Calculated properties

At the r²SCAN+rVV10 level, amorphous Si72P17Ti11 oxide (remark: a learned potential made the glass) shows a density of 2.392 g/cm³, a Young's modulus of 60.4 GPa, a mean coordination of the cations of 4.07, a mean bond length of 1.636 Å and a formation energy of -2.85 eV/atom.
According to r²SCAN, Co0.64Nb0.16Ni0.12Mo0.08 glass (remark: a learned potential made the glass) has a density of 9.058 g/cm³, a mean coordination of 12.4, a mean bond length of 2.601 Å and a formation energy of 0.109 eV/atom.
According to r²SCAN+rVV10, Hf0.58La0.23Ta0.19Ox glass (remark: a learned potential made the glass) has a density of 8.441 g/cm³, a Young's modulus of 114 GPa, a mean coordination of the cations of 6.47, a mean bond length of 2.182 Å and a formation energy of -3.62 eV/atom.
At the r²SCAN+rVV10 level, Se0.78As0.17Ge0.05 glass (remark: a learned potential made the glass) shows a density of 4.271 g/cm³, a Young's modulus of 13.0 GPa, a mean coordination of 2.27, a mean bond length of 2.392 Å and a formation energy of -0.0110 eV/atom.
According to r²SCAN+rVV10, Sn0.39Zn0.39Ga0.22Ox glass (remark: a learned potential made the glass) has a density of 6.064 g/cm³, a Young's modulus of 118 GPa, a mean coordination of the cations of 5.03, a mean bond length of 2.010 Å and a formation energy of -1.75 eV/atom.
At the r²SCAN+rVV10 level, amorphous Al37Hf36Si27 oxide (remark: a learned potential made the glass) shows a density of 5.466 g/cm³, a Young's modulus of 134 GPa, a mean coordination of the cations of 5.10, a mean bond length of 1.915 Å and a formation energy of -3.31 eV/atom.
According to r²SCAN+rVV10, Se0.6Ge0.17Si0.15As0.08 glass (remark: a learned potential made the glass) has a density of 3.904 g/cm³, a Young's modulus of 17.4 GPa, a mean coordination of 2.70, a mean bond length of 2.360 Å and a formation energy of -0.254 eV/atom.
At the r²SCAN+rVV10 level, amorphous Ge25Te50Se25 (remark: a learned potential made the glass) shows a density of 5.007 g/cm³, a Young's modulus of 17.8 GPa, a mean coordination of 2.56, a mean bond length of 2.576 Å and a formation energy of -0.0294 eV/atom.
According to r²SCAN+rVV10, Hf0.52Mg0.19La0.15Sr0.14Ox glass (remark: a learned potential made the glass) has a density of 7.273 g/cm³, a Young's modulus of 114 GPa, a mean coordination of the cations of 6.05, a mean bond length of 2.227 Å and a formation energy of -3.56 eV/atom.
At the r²SCAN+rVV10 level, Se0.89As0.06Ag0.05 glass (remark: a learned potential made the glass) shows a density of 4.539 g/cm³, a Young's modulus of 14.5 GPa, a mean coordination of 2.30, a mean bond length of 2.427 Å and a formation energy of 0.0736 eV/atom.
At the r²SCAN+rVV10 level, amorphous Zn42Ga25Sn21Si12 oxide (remark: a learned potential made the glass) shows a density of 5.249 g/cm³, a Young's modulus of 91.5 GPa, a mean coordination of the cations of 4.62, a mean bond length of 1.945 Å and a formation energy of -1.92 eV/atom.
According to r²SCAN+rVV10, amorphous Sb22Ge21As19Se38 (remark: a learned potential made the glass) has a density of 5.025 g/cm³, a Young's modulus of 26.2 GPa, a mean coordination of 2.87, a mean bond length of 2.551 Å and a formation energy of -0.0613 eV/atom.